We ran transition-state theory on r2SCAN+rVV10 on the reaction Si-Si + H2 → Si-H + H-Si of one molecule with one Si-Si bond in hydrogenated amorphous silicon (a-Si:H) containing 10% hydrogen (H₁₂Si₁₀₈ supercell) (at one 2.43 Å bond picked for a low product, with the attacked Si bonded to 4 Si, and the leaving Si to 4 Si at angles of 62°, 91° and 119° to the bond) (remark: not checked against measurements; a learned potential made the glass; some cells of the glass have a lower form; the highest of 2 saddles; a higher saddle may lie on the way; no tunnelling or back reaction) and found that its log10 of the rate per bond in s⁻¹ (in equilibrium with the gas at 1 bar, 400 °C) is -3.4 and its log10 of the rate per bond in s⁻¹ (in equilibrium with the gas at 1 bar, 900 °C) is 1.1.